First-principles data

With r2SCAN, we obtain for orthorhombic MnGa2SbO8 (Cmmm, #65) (remark: doubtful: the average over energy may be far from the value at the Fermi level itself, and can even change the other way) a N(E) within ~0.4 eV of E_F of 0.263 states/eV per atom.
Calculations on germanium replacing gallium (GeGa) in orthorhombic Y5Ru2Ga (Fmmm, #69) (1 out of 4) with PBEsol yield a N(E) within ~0.4 eV of E_F of 0.794 states/eV per atom.